Crystal  Space group  Functional  Remark  Energy of mixing from LaRu2Si2N and LaRu2Ge2N in the I4/mmm structure [meV/atom]
La2Ru4Si3GeN2  Amm2, orthorhombic  PET-OMat-S (machine-learned potential)  doubtful: the cell and its end members may not have kept one structure  2.627